## InGaZnO4 (P2/m), vacancy of In, with its cations ordered, on the In site with 6 O neighbours at a mean 2.19 Å, net spin 1 μB at charge 0 and 2 μB at charge -1, in a metastable form at charge 0
DD-r2SCAN + one-dimensional multiphonon theory with HSE06 coupling results
remark: may be a broken-symmetry spin state; one charge is never the lowest (negative U); the carrier's state changes on the way, so the curve is extrapolated; from an extrapolated curve; such values missed their lab check badly, and real capture can be far faster
direct multiphonon capture cross-section at 300 K (electron capture at charge 0): 7.1e-20 cm²

## Σ51 (117)[1-10] symmetric tilt grain boundary in fcc Cu, pulled along its normal at 0 K with the lateral lattice held, 48-site bicrystal 2.5 Å across at its narrowest with boundaries 12 Å apart, 450 eV cutoff, strain counted from the clean bicrystal's length, tension positive
r2SCAN results
normal stress (at 0% strain): -0.2 GPa
normal stress (at 3% strain): 5.2 GPa
normal stress (at 6% strain): 9.6 GPa
normal stress (at 9% strain): 13.4 GPa
normal stress (at 12% strain): 16.3 GPa
normal stress (at 15% strain): 16.7 GPa